Computed values

| crystal | space group | system | functional | remark | energy of N2's fragments side by side in RPBE [eV] |
|---|---|---|---|---|---|
| Mn2Fe7Si3 | P21/m | (101) surface | RPBE | on (101), next to Fe, Mn and Si | -0.75 |